We ran r2SCAN+rVV10 on ordered Hf0.75Zr0.25Bi (Pmmn, no. 59) and found that its d_NN(Hf–Bi) is 2.99 Å and its d_NN(Zr–Bi) is 2.99 Å. When Na3PaZr2Se6 (P-1, no. 2) is calculated with r2SCAN meta-GGA, the d_NN(Zr–Se) is 2.72 Å, the d_NN(Pa–Se) is 2.86 Å and the d_NN(Na–Se) is 2.92 Å. We ran r2SCAN meta-GGA on Ti6CoBi2 (P-62m) and found that its d_NN(Ti–Co) is 2.43 Å and its d_NN(Ti–Bi) is 2.90 Å. We ran r2SCAN meta-GGA on Ta2Nb5Ga (I4/mmm) and found that its d_NN(Ta–Nb) is 2.83 Å, its d_NN(Nb–Ga) is 2.85 Å and its minimum Nb–Nb interatomic distance is 2.85 Å. We ran r2SCAN+rVV10 on indium antimonide-IV (Cmcm, no. 63) and found that its minimum Sb–Sb interatomic distance is 2.88 Å and its d_NN(In–Sb) is 3.00 Å. We ran r2SCAN meta-GGA on CaNiGa4 (Cmcm, no. 63) and found that its d_NN(Ni–Ga) is 2.33 Å, its minimum Ga–Ga interatomic distance is 2.60 Å and its d_NN(Ca–Ga) is 2.97 Å. When Ag2MnGaS4 (I-4) is calculated with r2SCAN meta-GGA, the d_NN(Ga–S) is 2.28 Å, the d_NN(Mn–S) is 2.34 Å and the d_NN(Ag–S) is 2.52 Å. When Ba4PdP (C2/m, no. 12) is calculated with r2SCAN+rVV10, the d_NN(Ba–P) is 3.14 Å and the d_NN(Ba–Pd) is 3.14 Å. We ran r2SCAN meta-GGA on Ti2CuBi3 (P-4m2, no. 115) and found that its d_NN(Cu–Bi) is 2.77 Å and its d_NN(Ti–Bi) is 2.92 Å. We ran r2SCAN meta-GGA on FrTaB2O6 (Pmn21) and found that its d_NN(B–O) is 1.35 Å, its d_NN(Ta–O) is 1.87 Å and its d_NN(Fr–O) is 3.17 Å. We ran r2SCAN meta-GGA on CmPt2 (Fd-3m, no. 227) and found that its minimum Pt–Pt interatomic distance is 2.72 Å and its nearest-neighbour distance d(Cm–Pt) is 3.19 Å. We ran r2SCAN meta-GGA on CaCuP4O12 (C2/c) and found that its d_NN(P–O) is 1.47 Å, its d_NN(Cu–O) is 1.97 Å and its d_NN(Ca–O) is 2.24 Å.